DFT results

Task: estimate the r2SCAN result for Al0.75Sc0.25N in the flat-layer P6_3/mmc-type hexagonal structure (planarity imposed), 16.7% of cation sites occupied by Ga (in-plane lattice fixed to that of wurtzite (0001) at -3% biaxial strain, one Al28Sc12Ga8N48 special quasirandom structure) (remark: the same calculation in HSE06 missed its lab check).
Answer: calculated band gap (counting any defect levels) 2.99 eV

Task: estimate the HSE06 on r2SCAN+rVV10 geometries result for wurtzite Zn0.67Mg0.33O with gallium substituted on 12.5% of cation sites and a compensating cation-vacancy concentration of 6.25% of cation sites (cell relaxed to zero stress, single Zn23Mg16Ga6O48 SQS, all units switched together via the layered hexagonal phase).
Answer: calculated band gap (at the transition state) 3.13 eV

Task: estimate the r2SCAN+rVV10 result for wurtzite GaN, 180° domain wall, (31-40) wall plane (kinked IDB*, kink spacing 3½ cells, migrating by kink motion, +3% biaxial strain perpendicular to the polar axis) (remark: not checked against measurements; small changes of the gap are unreliable).
Answer: calculated band gap (of a single domain, on the supercell's k-mesh) 1.98 eV, calculated band gap (with the walls, on the supercell's k-mesh) 1.95 eV, valence band edge relative to a single domain's 0.04 eV and conduction band edge relative to a single domain's 0.01 eV

Q: What does HSE06 on r2SCAN+rVV10 geometries give for rock salt AlN with Mg on 4.17% of the cation sites and Hf on 4.17% of the cation sites (stress-free, one quasi-random Al44Mg2Hf2N48 cell) (remark: this method missed its lab check)?
A: The calculated band gap (counting any defect levels) is 4.24 eV.

Q: What does HSE06 give for tetragonal P42/nmc HfO2 with Sc and P substituting 9.38% and 9.38% of the cations, respectively (fully relaxed, single Hf26Sc3P3O64 SQS) (remark: not checked against measurements; the tetragonal cell is distorted, and is tetragonal only on average)?
A: The calculated band gap (counting any defect levels) is 6.06 eV.

Q: What does r2SCAN+rVV10 give for GaN in the flat-layer P6_3/mmc-type hexagonal structure (planarity imposed), 16.7% of cation sites occupied by Sc (in-plane lattice fixed to that of wurtzite (0001) at -1% biaxial strain, one Ga40Sc8N48 special quasirandom structure) (remark: the same calculation in HSE06 missed its lab check)?
A: The calculated band gap (counting any defect levels) is 2.59 eV.

Q: What does HSE06 on r2SCAN+rVV10 geometries give for an anatase cell of 8 TiO2 units with 2 of its titanium atoms replaced by hafnium (C2/m, one SQS, σ_ij = 0) (remark: not checked against measurements; functionals give different space groups)?
A: The calculated band gap is 3.71 eV.

Task: estimate the LDA result for wurtzite GaN with 16.7% In on the cation sublattice ((0001) epitaxial film, +3% biaxial strain, alloy modeled by one Ga40In8N48 SQS) (remark: the same calculation in HSE06 missed its lab check).
Answer: calculated band gap (counting any defect levels) 1.27 eV

Task: estimate the r2SCAN+rVV10 result for tetragonal P42/nmc ZrO2 with La and Ta substituting 6.25% and 6.25% of the cations, respectively (0% biaxial strain relative to the polar phase's (001) plane, lowest-energy orientation for this phase, one Zr28La2Ta2O64 SQS cell) (remark: not checked against measurements).
Answer: calculated band gap (counting any defect levels) 4.40 eV

Q: What does PBEsol give for zinc blende AlN co-doped with 25% Zn and 25% Zr on the cation sites (fully relaxed, single Al24Zn12Zr12N48 SQS) (remark: the same calculation in HSE06 missed its lab check)?
A: The calculated band gap (counting any defect levels) is 1.39 eV.

Q: What does HSE06 give for wurtzite BeO with 8.33% Zn on the cation sublattice (fully relaxed, single Be44Zn4O48 SQS) (remark: this method missed its lab check)?
A: The calculated band gap (counting any defect levels) is 7.81 eV.

Task: estimate the r2SCAN result for Ca/V co-substituted wurtzite AlN with cation-site fractions of 4.17% Ca and 2.08% V (fully relaxed, single Al45Ca2VN48 SQS) (remark: the same calculation in HSE06 missed its lab check).
Answer: calculated band gap (counting any defect levels) 1.48 eV

Task: estimate the HSE06 result for Ca:Hf0.5Zr0.5O2, tetragonal P42/nmc, 3.12% cation-site substitution with 1.56% compensating and 3.12% additional uncompensated O-site vacancies (fully relaxed, single Zr16Hf15CaO61 SQS) (remark: not checked against measurements; the tetragonal cell is distorted, and is tetragonal only on average).
Answer: calculated band gap (counting any defect levels) 2.12 eV

Q: What does HSE06 on r2SCAN+rVV10 geometries give for a perovskite (SrTiO3)_4 cell with 1 H inserted interstitially and In occupying 1 of the Ti positions (most stable configuration found, fully relaxed cell, P1 symmetry) (remark: not checked against measurements)?
A: The calculated band gap is 3.57 eV.

Task: estimate the HSE06 on r2SCAN+rVV10 geometries result for Be-doped rock-salt MgO (4 Be replacing Mg in 16 formula units) (fully strained (001) epitaxial film on NbN, one quasi-random configuration, SG P1) (remark: not checked against measurements; the rock-salt cell is far from its ideal form).
Answer: calculated band gap 6.04 eV

Task: estimate the HSE06 on r2SCAN+rVV10 geometries result for CaHfO3 (perovskite) (P21/m phase, (001) film, biaxial strain of -2%) (remark: not checked against measurements).
Answer: calculated band gap 6.16 eV